First-principles data

| crystal | space group | case | functional | remark | formation energy (EF = Eg/2) [eV] |
|---|---|---|---|---|---|
| Al2Si2O7 | No. 15 | v_Si, in the growth that favours it most | r²SCAN with HSE06 band edges | further charges may be stable | 6.52 |
| Zn2SnO4 | P4122 | Zn vacancy, site 4a at 0 0.22 0, in the growth that favours it most | r²SCAN with HSE06 band edges | - | 3.37 |